compound & case & theory & remark & result \\
\hline
reaction Ni(Me-amd)2(g) + SiH2I2(g) → NiSi(s) + 2 HMe-amd(g) + I2(g) & HMe-amd: N,N'-dimethylacetamidine, Me-amd: N,N'-dimethylacetamidinate & ωB97M(2) with measured sublimation enthalpies and rev-vdW-DF2's formation energy of the solid & the same calculation in ωB97M-V missed its lab check & reaction enthalpy at 298 K -0.28 eV \\
5-layer MoS$_{2}$ slab with the stacking sequence AbA BcB AbA CaC AcA & atomic planes listed from the bottom, A/B/C for anions and a/b/c for cations & DFT-LDA & not checked against measurements; the LDA lacks long-range dispersion & interlayer binding energy (per interface) 12.66 meV/Å² \\
bare Co(0001) & surface Co atom (bonded to 9 Co, and to Si of the adsorbate; level with the adsorbate-free surface's top heavy atom; one of 2 alike) beside the adsorbed product of the step SiMe3* → SiMe2* + Me* (earlier: SiMe3(NMe2) dissociates at its bond to NMe2), coverage 1.19 per nm² & PBEsol ΔSCF on r²SCAN+rVV10 geometries & its lab check passed, but had no case like this; the product may have lower forms; about the mean of a spin-split line & core-level Co 2p3/2 binding-energy shift (relative to the substrate's own line) -0.10 eV \\
HfO2 on Ge(001) & Ge atom (bonded to 4 Ge at 2.45 to 2.46 Å; 7.6 Å into the Ge from the interface) in a stack & r²SCAN ΔSCF on HSE06 geometries & atoms' shifts narrowly missed their lab check; one small model of the interface & core-level Ge 2p binding-energy shift (relative to the mean line inside the Ge) 0.00 eV \\